{"compound": "boron nitride (BN)", "space_group": "P6₃mc, no. 186", "system": "hexagonal wurtzite, tensile loading parallel to [0001], cell otherwise free to deform", "method": "RPBE", "remark": "not checked against measurements", "ε_eng at peak tensile stress [%]": 8.8}
{"compound": "pentamolybdenum trisilicide (Mo₅Si₃)", "space_group": "I4/mcm, no. 140", "system": "W₅Si₃-type crystal, [110] tensile test, cell otherwise free to relax", "method": "r2SCAN meta-GGA", "remark": "not checked against measurements; in r2SCAN an instability sets in before the peak", "ε_eng at peak tensile stress [%]": 17.5}
{"compound": "cobalt (Co)", "space_group": "Fm3̄m, no. 225", "system": "under [111] uniaxial tensile stress", "method": "RPBE", "remark": "not checked against measurements; the functionals may not fail in the same way; in PBEsol an instability sets in before the peak", "ε_eng at peak tensile stress [%]": 25}
{"compound": "Ti2AlN", "space_group": "P63/mmc", "system": "MAX-phase structure, in tension along [2-1-10], other stresses relaxed", "method": "GGA-PBEsol", "remark": "not checked against measurements; in r2SCAN an instability sets in before the peak", "ε_eng at peak tensile stress [%]": 25}